First-principles data

PET-MAD-S 1.6 (machine-learned potential) run on ScCuSi (P63/mmc) finished: bulk modulus = 101 GPa
DFT (PBEsol) run on BaLaNi2Ru2Ge4 (C222) (remark: without LO-TO splitting) finished: highest zone-center phonon = 284 cm-1
hybrid DFT (HSE06) run on SrHgO2 (P63/mmc), at the lattice parameters of CaHgO2 finished: calculated band gap = 3.84 eV
DFT (PBEsol) run on SnCdS2 (P-3m1) finished: lowest optical phonon at the zone centre (negative if imaginary) = 45.89 cm⁻¹
hybrid DFT (HSE06) run on ScSbNi2O6 (R3), -1.5% isotropic strain within the (11-20) plane (remark: not the ground state) finished: strain normal to the (11-20) plane = 1.268 %
PET-OMat-S (machine-learned potential) run on CrFe2ScN (P4/mmm) finished: volume = 11.7 Å³/atom
hybrid DFT (HSE06) run on ordered ZnS0.8Te0.2 (P3m1), -3% axial strain along [1-100] at fixed cross-section finished: mean distance to the nearest neighbour = 2.357 Å, shortest distance from Te to its first shell of neighbours = 2.533 Å, longest distance from Te to its first shell of neighbours = 2.631 Å
DFT (r2SCAN) run on Au2SiSe3 (Cmc21) finished: electron effective mass = 0.44 m_e
DFT (LDA) run on Mg2CdSnS4 (R3m) finished: hole mass (harmonic mean over directions) = 0.617 m_e
HISS run on MnGa (P213) finished: density of states within about 0.2 eV of the Fermi level = 0.424 states/eV per atom, spin polarisation near the Fermi level = -42.87 %, largest spin moment on one atom = 4.353 μB
DFT (r2SCAN) run on La5AgS8 (F-43m) finished: lattice constant a = 11.94 Å, density = 4.135 g/cm³, mean distance to the nearest neighbour = 2.779 Å, mean distance from La to its 4 nearest neighbours = 2.859 Å
mBEEF run on PtAl4Ge (P4/mmm) finished: formation energy = -0.52 eV/atom
sX-LDA run on ZrSn2Se6 (R-3) finished: calculated band gap = 0.45 eV
DFT (PBEsol) run on RbHgInF6 (P312) finished: formation energy = -2.23 eV/atom
DFT (PBEsol) run on Hg2GeTe4 (I-4) finished: shear modulus (Hill average) = 15.91 GPa, Young's modulus (Hill average) = 40.91 GPa, elastic constant C11 = 48.85 GPa, elastic constant C12 = 30.33 GPa, elastic constant C13 = 22.96 GPa, elastic constant C33 = 40.06 GPa
DFT (r2SCAN) run on MgZn2Se3 (Pmn21), at the lattice parameters of MgZn2S3 finished: mean distance to the nearest neighbour = 2.358 Å, mean distance from the Se site to its 4 nearest neighbours = 2.374 Å
hybrid DFT (HSE06) run on Nb5Pd (Cmmm), +1% isotropic strain within the (010) plane finished: volume = 17.4 Å³/atom
DFT (r2SCAN) run on Hf3Ru2Ga (P4/mmm) (remark: doubtful) finished: lattice constant c = 9.785 Å
DFT (LDA) run on SiTeS (I212121) finished: energy of mixing from SiS2 and SiTe2 in the I-42d structure = 32.44 meV/atom
DFT (r2SCAN) run on RbNaMgO2 (C2/c) finished: lowest optical phonon at the zone centre (negative if imaginary) = 62.77 cm⁻¹, mean electronic relative permittivity = 2.836, long-wavelength refractive index (mean over directions) = 1.684
EAM (force field) run on L12 PtPd3, -3% isotropic strain within the (001) plane finished: energy relative to the unstrained cell = 17.68 meV/atom, mean in-plane stress, positive in tension = -6.641 GPa
PET-OMat-S (machine-learned potential) run on Ta3W (Fm-3m), at the lattice parameters of V3W finished: lowest optical phonon at the zone centre (negative if imaginary) = 202.1 cm⁻¹
DFT (PBEsol) run on L12 TaIr3 (Pm-3m), under 4 GPa pressure finished: lowest optical phonon at the zone centre (negative if imaginary) = 134.7 cm⁻¹
DFT (PBEsol) run on CaInGe (P63/mmc) finished: lowest optical phonon at the zone centre (negative if imaginary) = -64.74 cm⁻¹
rev-vdW-DF2 run on CdZn4Se2Te3 (R3m) (remark: doubtful: it includes the strain energy of another functional's geometry) finished: formation energy = -0.49 eV/atom
MACE-MPA-0 (machine-learned potential) run on Ba2ScZrO6 (Fm-3m) finished: volume = 15.2 Å³/atom
DFT (PBEsol) run on MgTaCo2 (P4/mmm) finished: magnetic moment = 0.16 μB/atom
PBE0 run on spinel cadmium indate (remark: without LO-TO splitting) finished: highest zone-center phonon = 612 cm-1
hybrid DFT (HSE06) run on BaSr2Ga3Sn3H3 (R3), at the lattice parameters of BaSr2In3Sn3H3 finished: calculated band gap = 0.31 eV
r2SCAN+SOC run on TiSi4TaC6 (P3m1) finished: formation energy = -0.19 eV/atom
r2SCAN-L run on ZrTi3O2S2 (P3m1) finished: volume = 13.1 Å³/atom
DFT (r2SCAN) run on NaLi2BrI2 (I4/mmm) finished: volume = 27.1 Å³/atom